First-principles data

| Formula | Space group | System | Theory | Result |
|---|---|---|---|---|
| chalcopyrite cadmium silicon phosphide | - | Ru dopant on a Cd site, substituted fraction x = 1/8 | PBEsol | ΔE_sub 1.22 eV |
| intermetallic ScMn2Ga4 | I4/mmm | - | SOGGA | DOS within ~0.2 eV of EF 0.625 states/eV per atom; spin polarization near the Fermi level -3.65 %; largest on-site spin moment 2.469 Bohr magnetons |